Calculations on Bi-substituted anatase TiO2 with 2 Bi on the Ti sublattice and 1 vacancy on the O sublattice per 16 f.u. (most stable ordering identified (P-1), optimized at zero stress, undistorted anatase axes labeled so that a ≤ b, single-domain state at 0 K and fixed strain) with DFT-LDA (remark: the same calculation in r2SCAN+rVV10 missed its lab check; the anatase cell is partly reconstructed) yield a smallest principal static dielectric constant εs,min of 27.6, an intermediate principal static relative permittivity of 35.3 and a static relative permittivity εr (maximum principal value) of 51.0. Calculations on a (001) superlattice of rutile TiO2 and HfO2 (5 and 1 cation planes in turn, stress-free, space group C2/m, the ideal rutile cell's axes a ≤ b, single domain at 0 K and fixed strain) with DFT-LDA (remark: the same calculation in r2SCAN+rVV10 missed its lab check; the rutile cell can't hold a distortion that may lower it; undoped rutile TiO2 comes out much too soft) yield a smallest principal static dielectric constant εs,min of 130, an intermediate principal static relative permittivity of 336 and a static relative permittivity εr (maximum principal value) of 496. With r2SCAN+rVV10 with PBEsol's Born charges and ε∞, we obtain for the 8-formula-unit perovskite SrHfO3 cell containing 1 Mg in place of Hf and 1 vacant O site (lowest-energy config. found, stress = 0, SG P1, pseudocubic a ≤ b ≤ c, single domain, 0 K, const. strain) (remark: this method missed its lab check) a smallest principal static dielectric constant εs,min of 20.9, an intermediate principal static relative permittivity of 25.4 and a static relative permittivity εr (maximum principal value) of 28.5. With r2SCAN+rVV10 with PBEsol's Born charges and ε∞, we obtain for TiO2:Pb,F (rutile, 1 Pb_Ti + 2 F_O in 8 f.u.) (stress-free orthorhombic cell (Imm2), most stable ordering examined, axes of the rutile prototype with a ≤ b, constant-strain values for one domain at 0 K) (remark: this method missed its lab check; undoped rutile TiO2 comes out much too soft) a smallest principal static dielectric constant εs,min of 14.8, an intermediate principal static relative permittivity of 33.9 and a static relative permittivity εr (maximum principal value) of 54.0. Calculations on a coherent rutile TiO2/SiO2 multilayer with periodic (101) stacking (1 and 3 cation planes in turn, stress-free, space group P21, the ideal rutile cell's axes, single domain at 0 K and fixed strain) with DFT-LDA (remark: the same calculation in r2SCAN+rVV10 missed its lab check; functionals disagree on how polar it is; the cell is polar, so this may be a frozen ferroelectric's response; undoped rutile TiO2 comes out much too soft) yield a smallest principal static dielectric constant εs,min of 14.3, an intermediate principal static relative permittivity of 39.3 and a static relative permittivity εr (maximum principal value) of 41.8. Calculations on LaYO3 (perovskite) (Pnma, relaxed to zero stress, pseudocubic a ≤ b ≤ c, monodomain, T = 0 K, strain held fixed) with r2SCAN+rVV10 with PBEsol's Born charges and ε∞ yield a smallest principal static dielectric constant εs,min of 28.5, an intermediate principal static relative permittivity of 31.9 and a static relative permittivity εr (maximum principal value) of 55.0. With DFT-LDA, we obtain for the Ruddlesden-Popper form of Ca2ZrO4 ((001) film at -2% biaxial strain, space group Pbca, the ideal Ruddlesden-Popper cell's axes a ≤ b, single domain at 0 K and fixed strain) (remark: not checked against measurements) a smallest principal static dielectric constant εs,min of 16.5, an intermediate principal static relative permittivity of 21.6 and a static relative permittivity εr (maximum principal value) of 24.0. Calculations on rutile TiO2 ((110) film at +2% biaxial strain, space group Ima2, the ideal rutile cell's axes a ≤ b, single domain at 0 K and fixed strain) with r2SCAN+rVV10 with PBEsol's Born charges and ε∞ (remark: this method missed its lab check; functionals disagree on how polar it is; the cell is polar, so this may be a frozen ferroelectric's response; undoped rutile TiO2 comes out much too soft) yield a smallest principal static dielectric constant εs,min of 137, an intermediate principal static relative permittivity of 170 and a static relative permittivity εr (maximum principal value) of 1360. With r2SCAN+rVV10 with PBEsol's Born charges and ε∞, we obtain for rutile-phase TiO2 containing 1 Lu and 1 Ta in place of Ti atoms per 8 formula units (T = 0 K, single domain, strain fixed at the zero-stress geometry, most favorable configuration found, SG Cm, ideal rutile cell axes, a ≤ b) (remark: this method missed its lab check; a very soft mode makes the permittivity uncertain along one axis; functionals disagree over twofold along one direction; the cell is polar, so this may be a frozen ferroelectric's response; undoped rutile TiO2 comes out much too soft) a smallest principal static dielectric constant εs,min of 109, an intermediate principal static relative permittivity of 115 and a static relative permittivity εr (maximum principal value) of 387. Calculations on anatase TiO2 with 1 Ti replaced by Si in a supercell of 8 formula units ((001) film, -2% epitaxial strain, P-42m phase, ideal anatase axes, a ≤ b, monodomain, at constant strain and T = 0 K) with GGA-PBEsol (remark: the same calculation in r2SCAN+rVV10 missed its lab check) yield a smallest principal static dielectric constant εs,min of 25.8, an intermediate principal static relative permittivity of 32.9 and a static relative permittivity εr (maximum principal value) of 32.9. Calculations on a coherent rutile TiO2/GeO2 multilayer with periodic (110) stacking (1 and 1 cation planes in turn, stress-free, space group Pmmm, the ideal rutile cell's axes a ≤ b, single domain at 0 K and fixed strain) with DFT-LDA (remark: the same calculation in r2SCAN+rVV10 missed its lab check; functionals disagree on whether it's polar; undoped rutile TiO2 comes out much too soft) yield a smallest principal static dielectric constant εs,min of 27.5, an intermediate principal static relative permittivity of 47.9 and a static relative permittivity εr (maximum principal value) of 1140. Calculations on rutile TiO2 with 2 Ga for Ti and 1 O vacancy in 24 formula units (lowest arrangement found, stress-free, space group Amm2, the ideal rutile cell's axes a ≤ b, single domain at 0 K and fixed strain) with r2SCAN+rVV10 with PBEsol's Born charges and ε∞ (remark: this method missed its lab check; functionals disagree over twofold along one direction; undoped rutile TiO2 comes out much too soft) yield a smallest principal static dielectric constant εs,min of 134, an intermediate principal static relative permittivity of 176 and a static relative permittivity εr (maximum principal value) of 403. With GGA-PBEsol, we obtain for perovskite SrTiO3 ((110) film clamped to the lattice of LaNiO3, space group Imm2, pseudocubic axes a ≤ b, single domain at 0 K and fixed strain) (remark: the same calculation in r2SCAN+rVV10 missed its lab check; functionals disagree over twofold along one direction; functionals disagree on whether it's polar; the cell is polar, so this may be a frozen ferroelectric's response; omits the quantum motion that keeps real SrTiO3 non-polar) a smallest principal static dielectric constant εs,min of 104, an intermediate principal static relative permittivity of 298 and a static relative permittivity εr (maximum principal value) of 379. With DFT-LDA, we obtain for rutile-phase TiO2 containing 1 Al and 1 Sb in place of Ti atoms per 16 formula units (lowest arrangement found, stress-free, space group Fmm2, the ideal rutile cell's axes a ≤ b, single domain at 0 K and fixed strain) (remark: the same calculation in r2SCAN+rVV10 missed its lab check; functionals disagree over twofold along one direction; the cell is polar, so this may be a frozen ferroelectric's response; undoped rutile TiO2 comes out much too soft) a smallest principal static dielectric constant εs,min of 131, an intermediate principal static relative permittivity of 145 and a static relative permittivity εr (maximum principal value) of 225. Calculations on a (100) superlattice of anatase TiO2 and HfO2 (1 and 1 cation planes in turn, stress-free, space group P21/m, the ideal anatase cell's axes, single domain at 0 K and fixed strain) with GGA-PBEsol (remark: the same calculation in r2SCAN+rVV10 missed its lab check) yield a smallest principal static dielectric constant εs,min of 12.6, an intermediate principal static relative permittivity of 27.4 and a static relative permittivity εr (maximum principal value) of 52.0. Calculations on a periodic anatase TiO2/HfO2 (001) heterostructure (3 and 1 cation planes in turn, stress-free, space group P-421m, the ideal anatase cell's axes a ≤ b, single domain at 0 K and fixed strain) with DFT-LDA (remark: the same calculation in r2SCAN+rVV10 missed its lab check; functionals disagree on whether it's polar) yield a smallest principal static dielectric constant εs,min of 19.6, an intermediate principal static relative permittivity of 700 and a static relative permittivity εr (maximum principal value) of 700. Calculations on a SrTiO3–BaTiO3 perovskite superlattice with (110) orientation (2 and 2 cation planes in turn, stress-free, space group Pc, pseudocubic axes a ≤ b, single domain at 0 K and fixed strain) with GGA-PBEsol (remark: the same calculation in r2SCAN+rVV10 missed its lab check; the cell is polar, so this may be a frozen ferroelectric's response; omits the quantum motion that keeps real SrTiO3 non-polar) yield a smallest principal static dielectric constant εs,min of 61.2, an intermediate principal static relative permittivity of 109 and a static relative permittivity εr (maximum principal value) of 166. With DFT-LDA, we obtain for Hf-substituted perovskite CaTiO3 (4 Hf on Ti sites per 8 formula units) (single SQS cell clamped at its stress-free shape and volume, P1 space group, pseudocubic setting with a ≤ b ≤ c, one domain, T = 0 K) (remark: the same calculation in r2SCAN+rVV10 missed its lab check; the cell is polar, so this may be a frozen ferroelectric's response; r2SCAN+rVV10 overestimates undoped CaTiO3's permittivity) a smallest principal static dielectric constant εs,min of 36.3, an intermediate principal static relative permittivity of 44.6 and a static relative permittivity εr (maximum principal value) of 58.6. Calculations on (La, Sc) co-substituted perovskite CaTiO3 (2 La on Ca sites and 2 Sc on Ti sites per 8 formula units) (single SQS cell clamped at its stress-free shape and volume, P1 space group, pseudocubic setting with a ≤ b ≤ c, one domain, T = 0 K) with GGA-PBEsol (remark: the same calculation in r2SCAN+rVV10 missed its lab check; the perovskite cell's tilts and polarity may come from its cation order; functionals disagree on how polar it is; the cell is polar, so this may be a frozen ferroelectric's response; r2SCAN+rVV10 overestimates undoped CaTiO3's permittivity) yield a smallest principal static dielectric constant εs,min of 55.4, an intermediate principal static relative permittivity of 83.9 and a static relative permittivity εr (maximum principal value) of 234. Calculations on rock-salt MgO with 2 Be for Mg in 16 formula units (one quasi-random cell, (111) film clamped to the lattice of VN, space group P1, pseudocubic axes a ≤ b ≤ c, single domain at 0 K and fixed strain) with GGA-PBEsol (remark: the same calculation in r2SCAN+rVV10 missed its lab check; r2SCAN+rVV10 misses the rise in permittivity seen in real (Be,Mg)O films) yield a smallest principal static dielectric constant εs,min of 9.41, an intermediate principal static relative permittivity of 10.8 and a static relative permittivity εr (maximum principal value) of 10.9. With DFT-LDA, we obtain for Mg-doped rutile TiO2 with 1 Mg replacing Ti and 1 O vacancy per 8 formula units (lowest-energy configuration found, (110) film epitaxially strained to RuO2, space group P1, ideal rutile axes with a ≤ b, single domain at 0 K and constant strain) (remark: the same calculation in r2SCAN+rVV10 missed its lab check; for one orientation of the dopants; the cell is polar, so this may be a frozen ferroelectric's response; undoped rutile TiO2 comes out much too soft) a smallest principal static dielectric constant εs,min of 58.6, an intermediate principal static relative permittivity of 80.7 and a static relative permittivity εr (maximum principal value) of 158. With DFT-LDA, we obtain for a (110) superlattice of rock-salt SrO and BaO (2 and 2 cation planes in turn, stress-free, space group Pmmn, pseudocubic axes a ≤ b, single domain at 0 K and fixed strain) (remark: not checked against measurements) a smallest principal static dielectric constant εs,min of 32.2, an intermediate principal static relative permittivity of 37.9 and a static relative permittivity εr (maximum principal value) of 52.9. Calculations on Sc-substituted rutile TiO2 with interstitial lithium (8-f.u. supercell, 2 Sc_Ti, 2 Li_i) (most stable of the configurations considered, sp. gr. C2, a ≤ b (ideal rutile axes), single domain at 0 K, cell fixed at its stress-free shape and volume) with r2SCAN+rVV10 with PBEsol's Born charges and ε∞ (remark: this method missed its lab check; the cell is polar, so this may be a frozen ferroelectric's response; undoped rutile TiO2 comes out much too soft) yield a smallest principal static dielectric constant εs,min of 24.5, an intermediate principal static relative permittivity of 63.3 and a static relative permittivity εr (maximum principal value) of 71.2. With DFT-LDA, we obtain for a rutile cell of 8 TiO2 formula units in which silicon replaces 1 of the titanium atoms (coherent (110) epilayer on MoO2, Cm symmetry, axes referred to the ideal rutile cell, a ≤ b, monodomain, constant-strain response at 0 K) (remark: the same calculation in r2SCAN+rVV10 missed its lab check; for one orientation of the dopants; the cell is polar, so this may be a frozen ferroelectric's response; undoped rutile TiO2 comes out much too soft) a smallest principal static dielectric constant εs,min of 38.4, an intermediate principal static relative permittivity of 61.0 and a static relative permittivity εr (maximum principal value) of 69.6. With GGA-PBEsol, we obtain for the Ruddlesden-Popper form of Sr4Ti3O10 ((001) film clamped to the lattice of SrMoO3, space group Aea2, the ideal Ruddlesden-Popper cell's axes a ≤ b, single domain at 0 K and fixed strain) (remark: the same calculation in r2SCAN+rVV10 missed its lab check; the cell is polar, so this may be a frozen ferroelectric's response) a smallest principal static dielectric constant εs,min of 31.8, an intermediate principal static relative permittivity of 76.7 and a static relative permittivity εr (maximum principal value) of 122. Calculations on SrZrO3 (perovskite) (film orientation: (001), biaxial strain: -1%, space group: P21/m, axes: pseudocubic with a ≤ b, single domain, fixed strain, 0 K) with GGA-PBEsol (remark: not checked against measurements) yield a smallest principal static dielectric constant εs,min of 30.1, an intermediate principal static relative permittivity of 35.7 and a static relative permittivity εr (maximum principal value) of 40.6. With r2SCAN+rVV10 with PBEsol's Born charges and ε∞, we obtain for the 8-formula-unit perovskite BaTiO3 cell containing 1 Ba in place of Ti and 1 vacant O site (single-domain Cm phase, lowest-energy configuration sampled, clamped at its stress-free lattice, 0 K, pseudocubic axes ordered a ≤ b ≤ c) (remark: this method missed its lab check; a very soft mode makes the permittivity uncertain along one axis; the cell is polar, so this may be a frozen ferroelectric's response) a smallest principal static dielectric constant εs,min of 17.6, an intermediate principal static relative permittivity of 54.9 and a static relative permittivity εr (maximum principal value) of 82.6. Calculations on Ga-doped rutile TiO2 with 2 Ga replacing Ti and 1 O vacancy per 12 formula units (lowest arrangement found, stress-free, space group Pmm2, the ideal rutile cell's axes a ≤ b, single domain at 0 K and fixed strain) with DFT-LDA (remark: the same calculation in r2SCAN+rVV10 missed its lab check; functionals disagree over twofold along one direction; the cell is polar, so this may be a frozen ferroelectric's response; undoped rutile TiO2 comes out much too soft) yield a smallest principal static dielectric constant εs,min of 73.5, an intermediate principal static relative permittivity of 122 and a static relative permittivity εr (maximum principal value) of 366. Calculations on Pb-doped rutile TiO2 with 1 Pb replacing Ti and 1 O vacancy per 12 formula units (lowest arrangement found, stress-free, space group Pm, the ideal rutile cell's axes a ≤ b, single domain at 0 K and fixed strain) with r2SCAN+rVV10 with PBEsol's Born charges and ε∞ (remark: this method missed its lab check; the rutile cell is partly reconstructed; the rutile cell can't hold a distortion that may lower it; the cell is polar, so this may be a frozen ferroelectric's response; undoped rutile TiO2 comes out much too soft) yield a smallest principal static dielectric constant εs,min of 73.9, an intermediate principal static relative permittivity of 78.8 and a static relative permittivity εr (maximum principal value) of 171. Calculations on a SrTiO3–SrHfO3 perovskite superlattice with (110) orientation (1 and 1 cation planes in turn, stress-free, space group P21, pseudocubic axes a ≤ b, single domain at 0 K and fixed strain) with r2SCAN+rVV10 with PBEsol's Born charges and ε∞ (remark: this method missed its lab check; the cell is polar, so this may be a frozen ferroelectric's response; omits the quantum motion that keeps real SrTiO3 non-polar) yield a smallest principal static dielectric constant εs,min of 25.4, an intermediate principal static relative permittivity of 38.9 and a static relative permittivity εr (maximum principal value) of 50.8. With r2SCAN+rVV10 with PBEsol's Born charges and ε∞, we obtain for SrTiO3 (perovskite) ((110) film clamped to the lattice of SrRuO3, space group Cc, pseudocubic axes a ≤ b, single domain at 0 K and fixed strain) (remark: this method missed its lab check; a very soft mode makes the permittivity uncertain normal to the film; functionals disagree over twofold along one direction; functionals disagree on how polar it is; the cell is polar, so this may be a frozen ferroelectric's response; its symmetry isn't settled; omits the quantum motion that keeps real SrTiO3 non-polar) a smallest principal static dielectric constant εs,min of 176, an intermediate principal static relative permittivity of 458 and a static relative permittivity εr (maximum principal value) of 570. Calculations on Ba-substituted perovskite SrHfO3 (2 Ba on Sr sites per 8 formula units) (one special quasirandom structure, stress-free geometry, space group P21/m, pseudocubic a ≤ b ≤ c, mechanically clamped single domain at 0 K) with GGA-PBEsol (remark: the same calculation in r2SCAN+rVV10 missed its lab check) yield a smallest principal static dielectric constant εs,min of 29.0, an intermediate principal static relative permittivity of 34.1 and a static relative permittivity εr (maximum principal value) of 37.0.